1. Li1 Mn1 O5 S1 [P1̄], element: Li: the removal of an element (r2SCAN+U, with a rival that only a learned potential relaxed), in part estimated by learned potentials energy above rivals with all the Li removed 84 meV per atom, energy above rivals once emptied of Li 84 meV per atom